Calculated properties

A neutral silicon-site vacancy (V_{Si}) (site 3 of 4) in orthorhombic ordered Zr₀.₅Ti₀.₅Si₂ [Amm2, no. 38] (54-atom cell, μi = μi(pure element)) was studied in DFT (PBEsol), where its energy of formation equals 1.59 eV.
Within r2SCAN meta-GGA, a neutral N-on-C antisite (site 2 of 2) in Ti4C3N [R-3m] (32-atom cell, from the pure elements) (remark: doubtful: it includes the strain energy of another functional's geometry) is found to have an energy of formation of -2.04 eV.
A neutral nitrogen-site vacancy (V_{N}) (site 1 of 3) in trigonal Al₄N₃P [P3m1, no. 156] (32-atom cell, μi = μi(pure element)) was studied in DFT (PBEsol), where its energy of formation equals 4.39 eV.
Within DFT (PBE), a neutral carbon interstitial defect (Cᵢ) in tetragonal intermetallic Be₁₂Pt [I4/mmm, no. 139] (52-site supercell, μ_Pt at the Pt-rich limit) is found to have an energy of formation of 3.13 eV.
Within DFT (PBEsol), a neutral strontium-site vacancy (V_{Sr}) in cubic SrTiO₃ (40-atom cell, μi = μi(pure element)) (remark: doubtful) is found to have an energy of formation of 8.72 eV.
A neutral phosphorus-on-aluminum antisite defect (P_{Al}) (next to 3 As and 1 P) in trigonal Al₃PAs₂ [P3m1, no. 156] (+1.2% equibiaxial strain in (0001) ∥ cubic {111}, supercell size: 24 atoms, pure elemental reservoirs) was studied in PET-OMat-S (machine-learned potential), where its energy of formation equals 2.50 eV.
A neutral S vacancy in a sheet of ZrSnS2Se2 (36-atom cell, from the pure elements) was studied in PET-OMat-S (machine-learned potential), where its energy of formation equals 0.79 eV.
Within SevenNet-0+D3(BJ) (machine-learned potential), a neutral oxygen-site vacancy (V_{O}) (site 4 of 4) in monoclinic ordered Ge₀.₂₅Si₀.₇₅O₂ [C2, no. 5] (24-atom cell, μi = μi(pure element)) is found to have an energy of formation of 5.29 eV.
Within r2SCAN meta-GGA, a neutral antimony-site vacancy (V_{Sb}) in tetragonal cesium manganese antimonide (CsMnSb) [P4/nmm, no. 129] (24-atom cell, μi = μi(pure element)) (remark: doubtful: it includes the strain energy of another functional's geometry) is found to have an energy of formation of 3.35 eV.
Within PBE+D3(BJ), a neutral Mo-on-Nb antisite in NbMoS4 [P-6m2] (24-atom cell, from the pure elements) is found to have an energy of formation of 0.42 eV.
A neutral oxygen-site vacancy (V_{O}) (site 1 of 6) in trigonal cadmium zinc oxide (CdZn₂O₃) [P3m1, no. 156] (36-atom cell, μi = μi(pure element)) was studied in revPBE (remark: doubtful: it includes the strain energy of another functional's geometry), where its energy of formation equals 1.71 eV.
A neutral O vacancy (6-fold site) in Sr2HfSnO6 [I4/m] (30-atom cell, from the pure elements) was studied in MACE-MPA-0+D3(BJ) (machine-learned potential), where its energy of formation equals 5.80 eV.
Within MACE-MPA-0 (machine-learned potential), a neutral silicon-on-rhodium antisite defect (Si_{Rh}) (11-fold site) in trigonal rhodium silicide (Rh₃Si₂) [P3̄m1, no. 164] (30-site supercell, μ_Si at the Si-rich limit) is found to have an energy of formation of 1.07 eV.
Within PET-OMat-S (machine-learned potential), a neutral Mn vacancy in MnPtSb [F-43m] (24-atom cell, from the pure elements) is found to have an energy of formation of 0.85 eV.
A neutral arsenic-site vacancy (V_{As}) (next to 1 Al and 3 B) in trigonal BAl₃P₂As₂ [P3m1, no. 156] (32-atom cell, μi = μi(pure element)) was studied in DFT-LDA (remark: doubtful: it includes the strain energy of another functional's geometry), where its energy of formation equals 2.01 eV.
Within PBE+D3(BJ), a neutral V vacancy in MoVS2Te2 [P3m1] (24-atom cell, from the pure elements) is found to have an energy of formation of 2.86 eV.
Within DFT (PBEsol), a neutral sulfur-on-tellurium antisite defect (S_{Te}) in tetragonal ReSTe [I4̄m2, no. 119] (24-atom cell, μi = μi(pure element)) is found to have an energy of formation of -0.02 eV.
Within revPBE, a neutral arsenic-site vacancy (V_{As}) (site 1 of 6) in rhombohedral Ga₅Al₂PAs₆ [R3m, no. 160] (42-atom cell, μi = μi(pure element)) (remark: doubtful: it includes the strain energy of another functional's geometry) is found to have an energy of formation of 2.93 eV.
Within PET-OMat-S (machine-learned potential), a neutral nitrogen-site vacancy (V_{N}) in titanium nitride (TiN) (32-site supercell, μ_Ti at the Ti-rich limit) is found to have an energy of formation of -0.84 eV.
Within PBE+D3(BJ), a neutral lithium interstitial defect (Liᵢ) in hexagonal TaWS₂Se₂ [P6̄m2, no. 187] (24-atom cell, μi = μi(pure element)) is found to have an energy of formation of -1.70 eV.
A neutral In-on-Cu antisite in Cu2InAl3 [Fmm2] (36-atom cell, from the pure elements) was studied in optB88-vdW (remark: doubtful: it includes the strain energy of another functional's geometry), where its energy of formation equals 1.73 eV.
Within DFT (PBEsol), a neutral tin-on-germanium antisite defect (Sn_{Ge}) (site 2 of 6) in trigonal SnSi₂Ge₃ [P3m1, no. 156] (48-atom cell, μi = μi(pure element)) is found to have an energy of formation of 0.20 eV.
Within PET-MAD-S 1.6 (machine-learned potential), a neutral Se-on-Te antisite in Cd2SeTe [P3m1] (36-atom cell, from the pure elements) is found to have an energy of formation of -0.41 eV.
Within PBE+D3, a neutral tin-site vacancy (V_{Sn}) (site 2 of 2) in orthorhombic ordered Sn₀.₇₅Ge₀.₂₅O₂ [Immm, no. 71] (24-atom cell, μi = μi(pure element)) (remark: doubtful: it includes the strain energy of another functional's geometry) is found to have an energy of formation of 10.75 eV.
A neutral sulfur-site vacancy (V_{S}) in 1T-TiS₂ (27-site supercell, μ_Ti at the Ti-rich limit) was studied in r²SCAN+D3(BJ), where its energy of formation equals 0.06 eV.
Within DFT (PBE), a neutral O vacancy (2-fold site) in Y2Hf2O7 [C2/m] (33-atom cell, from the pure elements) (remark: doubtful: it includes the strain energy of another functional's geometry) is found to have an energy of formation of 6.39 eV.
A neutral tantalum interstitial (Taᵢ) in hexagonal zirconium tantalum carbide (Zr₂TaC) [P6₃/mmc, no. 194] (32-atom cell, μi = μi(pure element)) was studied in DFT (PBEsol), where its energy of formation equals 1.94 eV.
A neutral W vacancy (site 1 of 2) in WTe2 [Pmn21] (24-atom cell, Te-rich) was studied in PET-OMat-S (machine-learned potential) (remark: doubtful: it includes the strain energy of another functional's geometry), where its energy of formation equals 1.22 eV.
A neutral Sr vacancy in SrB6 [Pm-3m] (56-atom cell, B-rich) was studied in PET-OMat-S+D3(BJ) (machine-learned potential), where its energy of formation equals 2.17 eV.
A neutral lanthanum-site vacancy (V_{La}) (next to 1 N and 3 O) in monoclinic La₃Al₃N₂O₆ [Cm, no. 8] (28-atom cell, μi = μi(pure element)) was studied in r2SCAN meta-GGA (remark: doubtful: it includes the strain energy of another functional's geometry), where its energy of formation equals 10.34 eV.
Within DFT (PBE), a neutral oxygen-site vacancy (V_{O}) in delafossite CuRhO₂ ((0001) biaxial strain ε = +3%, 28-atom cell, relative to the pure elements) (remark: doubtful: it includes the strain energy of another functional's geometry) is found to have an energy of formation of 2.18 eV.
A neutral hydrogen interstitial defect (Hᵢ) in AlB2-type HfB₂ [P6/mmm, no. 191] (24-site supercell, μ_Hf at the Hf-rich limit) was studied in DFT (PBEsol), where its energy of formation equals 1.62 eV.